Calculated properties

- α-aluminum oxide (space group #167), nitrogen–nitrogen complex (N(O)–N(O)), charge +2, spin 1, about C1 symmetry, nucleus: Al with 5 O at 1.84 to 1.97 Å and 1 N at 2.05 Å, 2.05 Å from the atom with the most spin: DD-PBE0 on HSE06 geometries ²⁷Al nuclear quadrupole coupling constant (NQCC) 4.41 MHz, net spin within the atom's Voronoi cell 0.033 electrons
- wurtzite AlN (space group P63mc), interstitial C, charge 0, spin 1, about Cs symmetry, nucleus: Al with 4 N at 1.81 to 1.87 Å, 2.81 Å from the atom with the most spin: HSE06 (remark: the ground state is unsure) ²⁷Al nuclear quadrupole coupling constant (NQCC) 6.46 MHz, electric field gradient asymmetry parameter 0.51, net spin within the atom's Voronoi cell 0.042 electrons, l = 0 projected spin population in the atom's PAW sphere 0.009 electrons, site-projected net spin of p character (PAW sphere) 0.016 electrons, d-projected spin magnetization within the atom's PAW sphere 0.012 electrons
- c-silicon, aluminum–carbon complex (Al(Si)–Cᵢ), charge 0, spin 1/2, about C2v symmetry, nucleus: Al with 1 C at 1.88 Å and 2 Si at 2.35 Å, part of the defect, 1.88 Å from the atom with the most spin: PBEsol on HSE06 geometries ²⁷Al nuclear quadrupole coupling constant (NQCC) 34.1 MHz, net spin within the atom's Voronoi cell 0.010 electrons